First-principles data

compound; case; theory; remark; result
CH3N(CH3)CH2CHN(CH3)CH3 adsorbed on Ni-terminated δ-Ni2Si(100) (axes b < a < c); -; rev-vdW-DF2; -; "total net Bader charge summed over the adsorbate atoms 0.12 e; adsorbate-induced work function change, one adsorbate per 1.05 nm² -1.81 eV; upper end of the adsorbate's harmonic vibrational spectrum 3049 1/cm"
SiCl(ads) on the mixed Sc–Si termination of ScSi(010) (unit cell edges c < a < b); -; rev-vdW-DF2; a bond is so stretched that an adsorbate may be little more than its pieces; "total net Bader charge summed over the adsorbate atoms -1.31 e; adsorbate-induced work function change, one adsorbate per 1.16 nm² 0.81 eV; upper end of the adsorbate's harmonic vibrational spectrum 294 1/cm"
SiH2I* on Co/Si-terminated CoSi2(110); -; rev-vdW-DF2; -; "total net Bader charge summed over the adsorbate atoms 0.05 e; adsorbate-induced work function change, one adsorbate per 1.21 nm² -0.08 eV; upper end of the adsorbate's harmonic vibrational spectrum 2108 1/cm"
Ru(EtCp)2 adsorbed on Ir(111), with a quarter layer of O in fcc hollows (2×2); not dissociated, surface concentration 0.98E14 cm-2; r²SCAN+rVV10; partly dissociated, with a bond stretched by over 18%; "q_ads (Bader, net) 0.39 e; adsorbate-induced work-function shift, Δφ -2.08 eV"
Al(C2H5)3* on Al-terminated θ-CuAl2(001) precovered by C2H5* at 6.2 nm⁻²; surface cell area 1.46 nm²; rev-vdW-DF2; the surface itself rearranges; "total net Bader charge summed over the adsorbate atoms 0.00 e; ΔWF on adsorption 0.16 eV; upper end of the adsorbate's harmonic vibrational spectrum 2987 1/cm"
CH3NC(CH2)N adsorbed on the Si-terminated NiSi2(111) surface; -; rev-vdW-DF2; -; "total net Bader charge summed over the adsorbate atoms -1.94 e; adsorbate-induced work function change, one adsorbate per 1.15 nm² -0.53 eV; upper end of the adsorbate's harmonic vibrational spectrum 3060 1/cm"
Hf(NH3)CpCl2 adsorbed on Hf/N-terminated HfN(100); -; rev-vdW-DF2; "the program warned about an electronic state; some starts fell apart, so it may be short-lived"; "total net Bader charge summed over the adsorbate atoms -0.50 e; adsorbate-induced work function change, one adsorbate per 1.03 nm² -0.07 eV; upper end of the adsorbate's harmonic vibrational spectrum 3388 1/cm"
Hf(OiPr)4 adsorbed on hydroxylated anatase TiO2(001), with 4.7 terminal OH per nm²; not dissociated, surface concentration 0.39E14 cm-2; r²SCAN+rVV10; "distant slab atoms move, so it may depend on the cell's size; the real surface's reconstruction is left out"; "q_ads (Bader, net) 0.32 e; change in vacuum level on adsorption -0.88 eV"
Si(OEt)4 adsorbed on bare Cu(111); not dissociated, surface concentration 0.67E14 cm-2; r²SCAN+rVV10; -; "q_ads (Bader, net) -0.07 e; adsorbate-induced work-function shift, Δφ -1.50 eV"
BuNH2 adsorbed on α-cristobalite SiO2(101) with 2.4 OSiMe3 and 2.4 OH per nm²; coverage 0.61 per nm², intact; r²SCAN+rVV10; one of several forms of this termination; "q_ads (Bader, net) 0.09 e; change in vacuum level on adsorption -0.21 eV"
Mo((CH3)3CNH2)(NH2) adsorbed on Mo/N-terminated β-Mo2N(001); -; rev-vdW-DF2; -; "total net Bader charge summed over the adsorbate atoms 0.07 e; adsorbate-induced work function change, one adsorbate per 1.08 nm² -1.27 eV; upper end of the adsorbate's harmonic vibrational spectrum 3393 1/cm"
NH3 adsorbed on zinc-blende ZnS(110), with one H2S for each top Zn, a third of them split into SH and H; not dissociated, surface concentration 0.82E14 cm-2; r²SCAN+rVV10; "the surface is metastable, as it has a lower form; at best metastable, as a reacted form is lower in r2SCAN+rVV10"; "q_ads (Bader, net) 0.08 e; change in vacuum level on adsorption -0.39 eV"